Si2S5 in P2/c | r2SCAN+rVV10 | volume: 25 Å3/atom
LiMn5Te6 in P-31m | r²SCAN | formation energy: -0.6 eV per atom
Y2Cr2S5 in R-3m | r2SCAN+rVV10 (remark: the magnetic order is undecided) | magnetization M: 0.0 μ_B/atom
Fe2TcO5 in P-3c1, couplings: orders-hse06, transition: Néel, kelvin: 300 | HSE06 fit to orders, Monte Carlo (remark: classical, and 937 K with the quantum factor) | T_N from exchange constants fitted to HSE06 energies of spin configurations: 625 K
V2MnH6 in I4/mmm | r²SCAN | elastic shear modulus: 64 GPa | E: 161 GPa
Mn2Fe3Ge in P63/mmc, (21-30) surface | r²SCAN | surface energy σ: 1.8 J/m^2
NiWS4 in Ibam | r2SCAN+rVV10 | calculated density: 4.19 g/cm3 | energy relative to the most stable decomposition products: 257 meV per atom | energy of cohesion: 4.70 eV per atom
Y2NiSnSe6 in C2 | r2SCAN+rVV10 | volume: 26 Å3/atom